Within r²SCAN, CuIn3As2Se2 in P-4m2 is found to have a lowest zone-center optical phonon frequency (negative if imaginary) of 44.51 cm⁻¹, a lattice thermal conductivity (κxx + κyy + κzz)/3 at 300 K of 7.569 W m-1 K-1, a phonon thermal conductivity perpendicular to the c-axis at 300 K of 8.253 W m-1 K-1, a lattice thermal conductivity κL along c at 300 K of 6.200 W m-1 K-1 and a directionally averaged lattice thermal conductivity at 300 K without isotope scattering of 7.598 W m-1 K-1.

CdGeN₂ in No. 119 was studied in PET-OMat-S (machine-learned potential), where its atomic volume equals 21.5 Å³/atom.

Mg3HgSe4 in Pm-3m was studied in M06-SX, where its theoretical electronic band gap equals 0.00 eV.

MgS₆Se₂Zn₇ in No. 156 was studied in r²SCAN, where its direction-averaged hole mass mh (harmonic mean) equals 0.457 mₑ.

Within HISS, B₂FeMn₃ in No. 42 is found to have a density of states N(E) averaged over approximately EF ± 0.2 eV of 0.233 states/eV per atom.

Within r2SCAN+rVV10, Sn2PtSe3S3 in P1 is found to have a crystal density of 5.968 g/cm3, an average nearest-neighbor distance of 2.472 Å, a unit-cell edge length a of 6.019 Å, a cell parameter along the b axis of 6.386 Å, a cell parameter along the c axis of 6.396 Å and a mean Se–neighbor distance (3 nearest neighbors) of 2.634 Å.

Within GGA-PBEsol, GaMnSi in No. 139 (biaxially strained by -1% in the (001) plane) is found to have a lowest zone-center optical phonon frequency (negative if imaginary) of 84.43 cm⁻¹.

Within GGA-PBEsol, Li4Sr3Ge2N6 in C2/m is found to have a formation energy of -0.68 eV per atom.

Within GGA-PBEsol, Ca2Fe2Ge2C in C2/m is found to have a theoretical electronic band gap of 0.00 eV.

Within r²SCAN, AgS₂Sc in No. 115 (remark: doubtful) is found to have an electron effective mass of 2.55 mₑ.

Within HISS, NiRhSc₂ in No. 123 is found to have an atomic volume of 16.0 Å³/atom.

Within r²SCAN, CdF₆MgRb₂ in No. 225 is found to have a lowest zone-center optical phonon frequency (negative if imaginary) of 86.76 cm⁻¹, a lattice thermal conductivity (κxx + κyy + κzz)/3 at 300 K of 2.535 W m-1 K-1 and a directionally averaged lattice thermal conductivity at 300 K without isotope scattering of 2.550 W m-1 K-1.

Within r²SCAN, Ga₂Se₂SrTe₂ in No. 66 is found to have a crystal density of 4.940 g/cm3, an average nearest-neighbor distance of 2.620 Å, a unit-cell edge length a of 6.569 Å, a cell parameter along the b axis of 11.36 Å, a cell parameter along the c axis of 11.53 Å and an average of the 8 shortest interatomic distances from the Sr site of 3.397 Å.

Within r²SCAN, CN₃Ta₂Ti₂ in No. 156 (in the unit cell of Ta₂W₂CN₃) is found to have a density of states N(E) averaged over approximately EF ± 0.2 eV of 0.347 states/eV per atom, a spin polarization P close to the Fermi level of 31.32 % and a maximum atom-resolved spin moment of 0.587 Bohr magnetons.

Within PET-MAD-S 1.6 (machine-learned potential), CdMg₃SSeTe₂ in No. 8 is found to have a formation energy of -1.14 eV per atom.

Within GGA-PBEsol, Ag₂Al₄CuIr in No. 156 (under uniaxial strain of -0.8% in the [112̄0] direction) is found to have an atomic volume of 15.5 Å³/atom.

CSi₅Y₈ in No. 82 (biaxially strained by +2.4% in the (001) plane) was studied in r²SCAN, where its strain along the (001) plane normal equals -0.893 %.

Within LAK, ordered W₀.₅Mo₀.₅Pt in No. 139 is found to have a formation energy of -0.19 eV per atom.

Within PET-OMAD-S (machine-learned potential), Ga₅InSb₆ in No. 146 (biaxially strained by +2% in the (0001) plane) (remark: without LO-TO splitting) is found to have a highest-frequency Γ mode without LO–TO splitting of 202 cm⁻¹.

Within GGA-PBEsol, BaSr5SPo3Te2 in Cm (remark: doubtful) is found to have an electron effective mass of 0.35 mₑ.

Within rSCAN, BCu₆Mg₂ in No. 225 is found to have a density of states N(E) averaged over approximately EF ± 0.2 eV of 0.248 states/eV per atom.

AgCsMgS₂ in No. 67 (biaxially strained by -1.5% in the (010) plane) was studied in HSE, where its atomic volume equals 27.7 Å³/atom.

Within DFT-LDA, Nb6Pt3CuNi2 in C2/m is found to have a density of states N(E) averaged over approximately EF ± 0.4 eV of 0.712 states/eV per atom.

Within DFT-LDA, Cu₂LaNi₃ in No. 191 is found to have a density of states N(E) averaged over approximately EF ± 0.2 eV of 0.561 states/eV per atom.

CaSe₂SnSr₂Te₂ in No. 10 ([001]–[010] shear strain: +2.4%) was studied in r²SCAN, where its lowest zone-center optical phonon frequency (negative if imaginary) equals -44.49 cm⁻¹, its average electronic part of the relative permittivity equals 6.886 and its polarization-averaged long-wavelength refractive index equals 2.624.

Within r²SCAN, AlPd₂Y in No. 194 (pressurized to 9 GPa) is found to have a lowest zone-center optical phonon frequency (negative if imaginary) of 84.16 cm⁻¹.

Within HISS, Sc4Sb2AsTe in Cmmm is found to have a theoretical electronic band gap of 0.00 eV.

MgZn3O4 in P3m1 (+2.25% uniaxial strain along [0001]) was studied in rigid-ion Morse (force field), where its atomic volume equals 11.8 Å³/atom.

Within GGA-PBEsol, Mg₂Si₂Sr in No. 139 is found to have an atomic volume of 22.1 Å³/atom.

Within HSE, Al₃InN₂P₂ in No. 156 is found to have a stiffness matrix element C33 of 263.3 GPa, a stiffness matrix element C44 of 47.56 GPa, a Poisson's ratio (Hill) of 0.293, an empirically estimated Vickers hardness of 8.130 GPa, a longitudinal sound speed in the polycrystalline material of 7.058 km/s and an aggregate shear-wave velocity VS of 3.819 km/s.

Within DFT-LDA, In₂Nb₅V in No. 139 is found to have a theoretical electronic band gap of 0.00 eV.

Within HSE, CoNi2Al in R-3m (on the lattice of CoNi2Cu) is found to have a theoretical electronic band gap of 0.00 eV.